DFT results

normal Si-Si bond close to the SiO2/Si0.25Ge0.75(001) interface, with the Si0.25Ge0.75 relaxed, 0.7 Å into the Si0.25Ge0.75 from interface 2, at a site bonded to 2 Ge + 1 O + 1 Si, Fermi level at the VBM of Si0.25Ge0.75
functional: hybrid DFT (HSE06)
remark: one site in one model; not checked against measurements
ΔEf for charge 0 relative to the neutral site as built: 0.00 eV

regular O atom (as a self-trapping site) near the interface of amorphous HfO2 on amorphous InGaZn4O7, 3.6 Å into the amorphous HfO2 from interface 2, at a site bonded to 3 Hf, Fermi level at the VBM of amorphous InGaZn4O7
functional: hybrid DFT (HSE06)
remark: one site in one model; not checked against measurements
ΔEf for charge +1 relative to the neutral site as built: -1.01 eV
ΔEf for charge 0 relative to the neutral site as built: 0.00 eV

a regular Si atom (as a self-trapping site) near the interface of HfO2/SiO2 on Si(001), 2.5 Å into the amorphous SiO2 from interface 4, the lower (001) face of Si against SiO2, at a site bonded to 4 O, Fermi level at the VBM of Si
functional: HISS
remark: one site in one model; not checked against measurements
ΔEf for charge 0 relative to the neutral site as built: 0.00 eV